DFT results

According to r²SCAN, rhombohedral SrHf(BO₃)₂ (R3̄) has an ε_inf of 3.13, a minimum optical phonon frequency at q = 0 of 112 1/cm and a highest zone-centre phonon wavenumber with the longitudinal-optical (LO) correction of 1405 1/cm.
According to r2SCANh, hexagonal BiTa₇O₁₉ (P6̄c2) has an ε_inf of 5.14, a minimum optical phonon frequency at q = 0 of 41 1/cm and a highest zone-centre phonon wavenumber with the longitudinal-optical (LO) correction of 1009 1/cm.
At the B3LYP level, tetragonal dizinc titanate (Zn₂TiO₄) (P4₁22) shows an ε_inf of 4.42, a minimum optical phonon frequency at q = 0 of 80 1/cm and a highest zone-centre phonon wavenumber with the longitudinal-optical (LO) correction of 722 1/cm.
At the r2SCANh level, TiTaO3N (P21) shows an ε_inf of 6.96, a minimum optical phonon frequency at q = 0 of 140 1/cm and a highest zone-centre phonon wavenumber with the longitudinal-optical (LO) correction of 868 1/cm.
At the r2SCAN0 level, triclinic HgSi₂O₅ (P1̄) shows an ε_inf of 2.50, a minimum optical phonon frequency at q = 0 of 23 1/cm and a highest zone-centre phonon wavenumber with the longitudinal-optical (LO) correction of 1219 1/cm.
At the r²SCAN level, hexagonal ordered W₀.₅Mo₀.₅S₂ (P6̄m2) shows an ε_inf of 11.19.
At the r²SCAN level, Zn2SiO4-III (Pnma) shows an ε_inf of 3.00, a minimum optical phonon frequency at q = 0 of 68 1/cm and a highest zone-centre phonon wavenumber with the longitudinal-optical (LO) correction of 1031 1/cm.
At the r²SCAN level, thoreaulite (SnTa₂O₆) shows an ε_inf of 5.58, a minimum optical phonon frequency at q = 0 of 56 1/cm and a highest zone-centre phonon wavenumber with the longitudinal-optical (LO) correction of 922 1/cm.
At the r²SCAN level, rhombohedral ordered K₀.₅Na₀.₅Cu₃S₂ (R3̄m) shows an ε_inf of 6.09.
According to r²SCAN, orthorhombic strontium pyroniobate (Sr₂Nb₂O₇) (Cmc2₁) has an ε_inf of 4.36, a minimum optical phonon frequency at q = 0 of 50 1/cm, a highest zone-centre phonon wavenumber with the longitudinal-optical (LO) correction of 867 1/cm and an average polar-mode frequency ⟨ω⟩ of 93 1/cm.
According to r2SCAN+U, monoclinic Li₅Cu₃Ti₄O₁₂ (C2/m) has an ε_inf of 5.25, a minimum optical phonon frequency at q = 0 of 68 1/cm, a highest zone-centre phonon wavenumber with the longitudinal-optical (LO) correction of 784 1/cm, a lowest polar phonon frequency of 74 1/cm and a static birefringence Δn(0) of 2.19.
According to r2SCANh, rhombohedral PrNdW₂N₆ (R3) has an ε_inf of 10.43, a minimum optical phonon frequency at q = 0 of 98 1/cm and a highest zone-centre phonon wavenumber with the longitudinal-optical (LO) correction of 1008 1/cm.
At the HSE06, on the structure from r2SCAN level, triclinic Na₂CuTiO₄ (P1̄) shows an ε_inf of 3.93.
At the r²SCAN level, rhombohedral ordered CsRb₁.₅K₀.₅TaO₄ (R3) shows an ε_inf of 2.56, a minimum optical phonon frequency at q = 0 of 24 1/cm and a highest zone-centre phonon wavenumber with the longitudinal-optical (LO) correction of 841 1/cm.
According to r2SCAN+U, Cu2HfO3 (Pmmn) has an ε_inf of 5.52.
According to HSEsol, MgCd3Si4P8 (P1) has an ε_inf of 8.65, a minimum optical phonon frequency at q = 0 of 62 1/cm and a highest zone-centre phonon wavenumber with the longitudinal-optical (LO) correction of 538 1/cm.
At the r²SCAN level, rhombohedral CsLiSi₂Te₃ (R3c) shows an ε_inf of 6.30, a minimum optical phonon frequency at q = 0 of -6 1/cm and a highest zone-centre phonon wavenumber with the longitudinal-optical (LO) correction of 319 1/cm.
At the r²SCAN level, monoclinic strontium bromate (Sr(BrO₃)₂) (P2₁) shows an ε_inf of 2.77, a minimum optical phonon frequency at q = 0 of 37 1/cm and a highest zone-centre phonon wavenumber with the longitudinal-optical (LO) correction of 862 1/cm.
At the PBE0 level, orthorhombic cesium metatantalate (CsTaO₃) (Pbcm) shows an ε_inf of 2.75, a minimum optical phonon frequency at q = 0 of 20 1/cm and a highest zone-centre phonon wavenumber with the longitudinal-optical (LO) correction of 960 1/cm.
At the r2SCANh level, tetragonal Li₅Sc₄TiIr₄InSn₅ (I4̄) shows an ε_inf of 18.08, a minimum optical phonon frequency at q = 0 of 84 1/cm and a highest zone-centre phonon wavenumber with the longitudinal-optical (LO) correction of 410 1/cm.
At the r²SCAN level, tetragonal NaBa₄Sc₂B₈O₁₈ICl₂ (P4₂nm) shows an ε_inf of 3.03, a minimum optical phonon frequency at q = 0 of 22 1/cm, a highest zone-centre phonon wavenumber with the longitudinal-optical (LO) correction of 1424 1/cm and an average polar-mode frequency ⟨ω⟩ of 121 1/cm.
According to r²SCAN, orthorhombic BaZn₃O₄ (Cmc2₁) has an ε_inf of 4.19, a minimum optical phonon frequency at q = 0 of 53 1/cm, a highest zone-centre phonon wavenumber with the longitudinal-optical (LO) correction of 649 1/cm and an average polar-mode frequency ⟨ω⟩ of 199 1/cm.
According to HSE06, on the structure from r2SCAN+U, triclinic Cr₂Ti₃GeO₁₁ (P1̄) has an ε_inf of 5.20.
At the HSE level, delafossite AgTaN₂ (R3̄m) shows an ε_inf of 9.69, a minimum optical phonon frequency at q = 0 of 49 1/cm and a highest zone-centre phonon wavenumber with the longitudinal-optical (LO) correction of 758 1/cm.
At the r2SCANh level, 2H-SiC (P63mc) shows an ε_inf of 6.40, a minimum optical phonon frequency at q = 0 of 273 1/cm and a highest zone-centre phonon wavenumber with the longitudinal-optical (LO) correction of 994 1/cm. When SiC (P63mc) is measured, the electronic permittivity is 6.84 (2H, along c).
At the r2SCANh level, orthorhombic CaGe₂O₅ (Pbam) shows an ε_inf of 3.50, a minimum optical phonon frequency at q = 0 of 125 1/cm and a highest zone-centre phonon wavenumber with the longitudinal-optical (LO) correction of 811 1/cm.
At the r²SCAN level, rhombohedral Bi₂GeTe₄ (R3̄m) shows an ε_inf of 29.39.
According to r²SCAN, Zr3Pd3Sb4 (I-43d) has an ε_inf of 29.23, a minimum optical phonon frequency at q = 0 of 73 1/cm and a highest zone-centre phonon wavenumber with the longitudinal-optical (LO) correction of 234 1/cm.
At the r²SCAN level, BSO4F (R3) shows an ε_inf of 2.19, a minimum optical phonon frequency at q = 0 of 208 1/cm and a highest zone-centre phonon wavenumber with the longitudinal-optical (LO) correction of 1454 1/cm.
At the HSE level, monoclinic Ag₇NbS₆ (Pc) shows an ε_inf of 6.44, a minimum optical phonon frequency at q = 0 of -12 1/cm and a highest zone-centre phonon wavenumber with the longitudinal-optical (LO) correction of 434 1/cm.
According to r²SCAN, CsGe2I5 (C2/m) has an ε_inf of 7.78.
According to r²SCAN, triclinic ordered Hf₀.₇₅Zr₀.₂₅O₂ (P1) has an ε_inf of 4.79, a wavenumber of the softest optical phonon of 123 1/cm and a highest zone-centre phonon wavenumber with the longitudinal-optical (LO) correction of 790 1/cm.